DFT results

compound	space group	system	expt.	theory	remark	result
NbAg8	I4/mmm, no. 139	-	-	DFT-PBEsol	-	elastic constant C33 145.8 GPa; elastic constant C44 62.68 GPa; Poisson's ratio (Hill average) 0.389; longitudinal speed of sound in a polycrystal 3.984 km/s; transverse speed of sound in a polycrystal 1.699 km/s; elastic Debye temperature 223.1 K
Ta2W2Ru	I4/mmm, no. 139	-	-	DFT-PBEsol	-	elastic constant C33 433.9 GPa; elastic constant C44 113.4 GPa; Poisson's ratio (Hill average) 0.336; longitudinal speed of sound in a polycrystal 4.932 km/s; transverse speed of sound in a polycrystal 2.450 km/s; elastic Debye temperature 325.1 K
BaSrSe2O8	P-3m1, no. 164	-	-	DFT (r2SCAN)	-	elastic constant C33 72.85 GPa; elastic constant C44 23.50 GPa; Poisson's ratio (Hill average) 0.343; longitudinal speed of sound in a polycrystal 4.350 km/s; transverse speed of sound in a polycrystal 2.129 km/s; elastic Debye temperature 268.2 K
Ti4TaC5	I4/m, no. 87	-	-	DFT (r2SCAN)	-	elastic constant C33 572.5 GPa; elastic constant C44 205.7 GPa; Poisson's ratio (Hill average) 0.199; longitudinal speed of sound in a polycrystal 8.981 km/s; transverse speed of sound in a polycrystal 5.507 km/s; elastic Debye temperature 830.6 K
ZrB2C	R-3m	-	-	DFT (LDA)	-	elastic constant C33 384.3 GPa; elastic constant C44 65.98 GPa; Poisson's ratio (Hill average) 0.265; longitudinal speed of sound in a polycrystal 8.570 km/s; transverse speed of sound in a polycrystal 4.843 km/s; elastic Debye temperature 753.4 K
Na2TiN2	P-3m1, no. 164	-	-	HISS	-	elastic constant C33 23.05 GPa; elastic constant C44 1.22 GPa; Poisson's ratio (Hill average) 0.281
KTlBr2	R-3m	on the lattice of KTlI2	-	N12	-	elastic constant C33 12.25 GPa; elastic constant C44 2.75 GPa; Poisson's ratio (Hill average) 0.214; longitudinal speed of sound in a polycrystal 1.596 km/s; transverse speed of sound in a polycrystal 0.962 km/s; elastic Debye temperature 89.33 K
HfN (hafnium(III) nitride)	P63/mmc, no. 194	input structure in space group P63/mmc	HfN (B1, Fm-3m): Debye temperature 421 K (calorimetric, computed per mole of metal atoms only, low-temperature specific heat); HfN (cubic, Fm-3m): Poisson's ratio 0.25	SOGGA11	-	elastic constant C33 601.8 GPa; elastic constant C44 138.7 GPa; Poisson's ratio (Hill average) 0.234; longitudinal speed of sound in a polycrystal 6.115 km/s; transverse speed of sound in a polycrystal 3.602 km/s; elastic Debye temperature 525.3 K
RuCo4Al5	P4/mmm, no. 123	-	-	DFT-PBEsol	-	elastic constant C33 342.4 GPa; elastic constant C44 143.7 GPa; Poisson's ratio (Hill average) 0.239; longitudinal speed of sound in a polycrystal 7.364 km/s; transverse speed of sound in a polycrystal 4.314 km/s; elastic Debye temperature 627.7 K
WAu4	I4/m	-	-	hybrid DFT (HSE06)	-	elastic constant C33 214.9 GPa; elastic constant C44 34.03 GPa; Poisson's ratio (Hill average) 0.411; longitudinal speed of sound in a polycrystal 3.520 km/s; transverse speed of sound in a polycrystal 1.369 km/s; elastic Debye temperature 180.0 K
LiScPb2O6	R3, no. 146	-	-	DFT-PBEsol	-	elastic constant C33 151.6 GPa; elastic constant C44 51.72 GPa; Poisson's ratio (Hill average) 0.285; longitudinal speed of sound in a polycrystal 4.819 km/s; transverse speed of sound in a polycrystal 2.642 km/s; elastic Debye temperature 377.2 K
CdSe	R-3m	-	CdSe (P63mc): Poisson's ratio 0.37	HSE06+D3	-	elastic constant C33 22.92 GPa; elastic constant C44 5.77 GPa; Poisson's ratio (Hill average) 0.304
Al6MoO12	R-3, no. 148	-	-	PBEsol0	-	elastic constant C33 394.0 GPa; elastic constant C44 158.1 GPa; Poisson's ratio (Hill average) 0.279; longitudinal speed of sound in a polycrystal 9.754 km/s; transverse speed of sound in a polycrystal 5.404 km/s; elastic Debye temperature 867.6 K
Fr3HCl2	P-3m1, no. 164	-	-	DFT (r2SCAN)	-	elastic constant C33 16.45 GPa; elastic constant C44 9.46 GPa; Poisson's ratio (Hill average) 0.290; longitudinal speed of sound in a polycrystal 1.957 km/s; transverse speed of sound in a polycrystal 1.065 km/s; elastic Debye temperature 101.5 K
SnBr2	P-3m1	-	-	r2SCAN+rVV10	-	elastic constant C33 18.69 GPa; elastic constant C44 6.95 GPa; Poisson's ratio (Hill average) 0.299
P4Te3	R-3m	-	-	DFT-PBEsol	doubtful: it relaxed to a cell whose proportions differ from the given one's by over 8%	elastic constant C33 86.26 GPa; elastic constant C44 76.02 GPa; Poisson's ratio (Hill average) 0.241; longitudinal speed of sound in a polycrystal 4.652 km/s; transverse speed of sound in a polycrystal 2.716 km/s; elastic Debye temperature 322.4 K